DFT results

| Formula | Case | Method | Remark | Segregation energy relative to a substitutional site in bulk Cu (negative = favorable segregation) [eV] |
|---|---|---|---|---|
| P at the Cu Σ11 (113) symmetric tilt GB with [1-10] tilt axis (fcc) | solute on the most highly compressed Cu site, 0.85 nm² of boundary per solute atom | r²SCAN | this method missed its lab check | 0.00 |